Simulation summary

We ran HSE06 on r2SCAN geometries on an O atom (bonded to 3 In; 3.35 Å from the defect) at an O vacancy (charge +2; the missing O was bonded to 3 In; nearest metals In at 2.2 Å, In at 2.3 Å, In at 2.6 Å, Ga at 3.3 Å and Zn at 3.7 Å) in amorphous InGaZnO4 of low density (4.75 g/cm³) (remark: such values missed their lab check; a learned potential made the glass; includes a lasting rearrangement of the glass) and found that its quadrupole coupling C_Q of ¹⁷O is 6.20 MHz.